{"formula": "amorphous SiO2 with 4.1 OH per nm²", "case": "reaction Si(nBu)(OH)3 → C4H11O3Si* + H* (by O-H scission, opening one of the surface's Si-O bonds; Si(nBu)(OH)3 = butyltrihydroxysilane), 1.45 nm² cell, gas at 10 Pa", "xc": "transition-state theory on HSE06-D3(BJ)//r2SCAN+rVV10", "remark": "r2SCAN+rVV10 missed its lab check on sticking probabilities; one patch of a glass that a learned potential made; the product can fall back, so it assumes a further step that takes 1 s; the slab has a lower form", "log10 of the net rate per site in s⁻¹ at 150 °C, ignoring competing reactions": 2.8, "log10 of the net rate per site in s⁻¹ at 250 °C, ignoring competing reactions": 0.6, "log10 of the net rate per site in s⁻¹ at 350 °C, ignoring competing reactions": -2.1, "log10 of the net rate per site in s⁻¹ at 450 °C, ignoring competing reactions": -4.0}
{"formula": "amorphous Si3N4 with 4.3 NH2 and 4.3 NH per nm²", "case": "reaction N-H* + HfCp(NMe2)3 → N-Hf(C5H5)(NMe2)2* + HNMe2 (HfCp(NMe2)3 = (cyclopentadienyl)tris(dimethylamido)hafnium) at a full inhibitor layer of CF3COOH (bound by CF3COOH + NH2* → C2O2F3* + NH3; 3.4 per nm²), 1.16 nm² cell, gas at 10 Pa", "xc": "transition-state theory on r2SCAN+rVV10", "remark": "not checked against measurements; from a constrained structure, not a true saddle; its edge-sharing tetrahedra may be unusually reactive; one patch of a glass that a learned potential made; the slab has a lower form; with estimated vibrations", "log10 of the net rate per site in s⁻¹ at 150 °C, ignoring competing reactions": -24.1, "log10 of the net rate per site in s⁻¹ at 250 °C, ignoring competing reactions": -20.3, "log10 of the net rate per site in s⁻¹ at 350 °C, ignoring competing reactions": -17.7}